{"formula": "tetragonal BaNb4O6(100)/tetragonal Ti5Te4(110) interface", "xc": "r²SCAN+rVV10", "W_sep [J/m^2]": 1.27, "closest atomic contact across the interface [Å]": 2.17, "contact potential [eV]": -0.572}
{"formula": "Pb(111)/rutile-structured SiO2(110) interface", "xc": "r²SCAN+rVV10 with HSE06 band edges", "n-type SBH [eV]": 2.38}
{"formula": "cubic Mg2Si(111) with an orthorhombic Nb5B6(010) overlayer", "xc": "r²SCAN+rVV10 with HSE06 band edges", "remark": "this method failed a lab check: a barrier's change between two metals on one substrate", "n-type SBH [eV]": 0.243, "p-type SBH [eV]": 0.294}
{"formula": "TbMnSi2", "sg": "Cmcm", "case": "partner: Al(001), face: (0 1 0)", "xc": "PBEsol", "work of adhesion to Al(001) (PBEsol) [J/m^2]": 1.75}
{"formula": "Ti3Be/ZrO2 interface", "xc": "r2SCAN", "remark": "a learned potential made the glass", "work function of the separated electrode [eV]": 3.70, "unrelaxed W_ad [J/m^2]": 4.43}
{"formula": "orthorhombic ScGe2(010)/orthorhombic Zn2SnO4(001) [spinel (100)] interface", "xc": "r²SCAN+rVV10", "remark": "this method failed a lab check: work of separation", "W_sep [J/m^2]": 2.35}
{"formula": "tetragonal InGaSb2(100) [zincblende (110)]/orthorhombic La3TaO7(001) stack", "xc": "r²SCAN+rVV10 with HSE06 band edges", "valence-band offset (InGaSb2 minus La3TaO7) [eV]": 3.19, "conduction-band offset (InGaSb2 minus La3TaO7) [eV]": -1.63}
{"formula": "hexagonal BaAgSb(0001) with a cubic Cu(111) overlayer", "xc": "r²SCAN+rVV10 with HSE06 band edges", "remark": "this method failed a lab check: a barrier's change between two metals on one substrate", "n-type SBH [eV]": 0.823, "p-type SBH [eV]": -0.468}